r²SCAN predicts that Sc6Hf4C8Sb (P2/m, #10) has a net spin moment of 0.00 μB/atom.

r²SCAN+rVV10 predicts that Cu2ThI6 (C2/m, #12) has an atomic volume of 37.5 Å3/atom.

r²SCAN predicts that Sr2Si3O8 (P21, #4) has a calculated electronic band gap of 5.13 eV.

GGA-PBEsol gives RbCu5Au4Ge4 (I4/mcm) a ΔHf of -0.04 eV per atom.

r²SCAN+rVV10 predicts that Th3Mg4Sn2As8 (R-3m, #166) has a ΔHf of -0.90 eV per atom.

r²SCAN+rVV10 gives the (0001) surface of NbGe2 (P6222) a work function φ of 4.34 eV.

r²SCAN+rVV10 gives the (111) surface of La2Zr2O7 (Fd-3m) (remark: may be polar) a surface energy of 1.68 J/m².

HSE gives Ni5Ga2O8 (Immm, #71) a calculated smallest valence-to-conduction band separation at the same k-point of 3.88 eV, a crystallographic density Dx of 6.47 g/cm^3 and a decomposition energy (negative if stable) of 84 meV/atom.

HSE predicts that NaBaHfSbO6 (P4/nmm) has a calculated electronic band gap of 5.38 eV.

r²SCAN gives Y4N3F3 (R32, #155) (spin polarisation off) a ΔHf of -2.75 eV per atom.

HSE gives CaMg2Zn12GeF32 (C2, #5) a calculated energy gap including spin-orbit interaction of 4.66 eV.

r²SCAN+rVV10 gives Sr2P2S6 (P21/c, #14) a calculated electronic band gap of 3.50 eV.

HSEsol predicts that YNbN2 (P63/mmc) has a net spin moment of 0.00 μB/atom.

r²SCAN+rVV10, against HSE06's band edges gives hydrogen in an interstitial position in CuIn2PSe2 (I-4m2, #119) a H⁺ interstitial formation energy at the valence band edge of 1.04 eV.

GGA-PBEsol gives Y4SbTe4 (I4/m, #87) an atomic volume of 30.8 Å3/atom.

r²SCAN predicts that the Ac4Ti3O12 (10-17) surface (R-3, #148) has a surface energy of 1.10 J/m².

r²SCAN gives CsPd3S4 (P6/mmm) a crystallographic density Dx of 4.48 g/cm^3, a decomposition energy (negative if stable) of 85 meV/atom, a cohesive energy per atom of 3.70 eV per atom and a N(EF) of 0.83 per eV per atom.

r²SCAN gives Zr6ON6 (R3m, #160) an atomic volume of 12.1 Å3/atom.

r²SCAN gives PtIn16Sn15O56 (R-3m) a net spin moment of 0.00 μB/atom.

r²SCAN gives LiZr2TaC2S2 (P63mc, #186) an atomic volume of 14.4 Å3/atom.

r²SCAN gives HfNbSb (I4/mmm, #139) a ΔHf of -0.49 eV per atom.

r²SCAN+D4 predicts that Lu4Hf3S12 (C2/m, #12) (element: S) has a surface V_S formation energy of 4.31 eV.

r²SCAN gives Si22BAsO48 (C2, #5) a ΔHf of -2.90 eV per atom.

HSE predicts that PbZrO4 (P2/c, #13) has a calculated electronic band gap of 3.27 eV.

r²SCAN gives the WPt3 (114) surface (I4/mmm, #139) a work function φ of 4.91 eV.

r²SCAN gives the (111) surface of W3Rh2SiC (Fd-3m) (slab: large) a DFT-r2SCAN adsorption energy of atomic nitrogen of -2.05 eV, a DFT-r2SCAN adsorption energy of atomic oxygen of -1.72 eV and a difference in adsorption energies (N minus O) at the r²SCAN level of -0.33 eV.

r²SCAN predicts that cobalt monogermanide (Pnma, #62) has a B0 of 149 GPa.

r²SCAN predicts that a neutral sulfur monovacancy in NiHfS2 (P3m1, #156) has a change in net magnetic moment per vacancy of 0.00 Bohr magnetons.

r²SCAN predicts that Ba2Nb2O5N (Pm) has a net spin moment of 0.00 μB/atom.

r²SCAN gives Na2Ba3Ca5B6N12 (P2/m) a crystallographic density Dx of 3.61 g/cm^3 and a cohesive energy per atom of 5.30 eV per atom.

r²SCAN gives a neutral aluminum monovacancy in TaNi13Pd2Al4 (P4/mmm, #123) (Al-rich limit) an energy of formation of 3.25 eV.

r²SCAN predicts that the LaOsO3 (001) surface (Pnma, #62) has a surface energy of 0.99 J/m².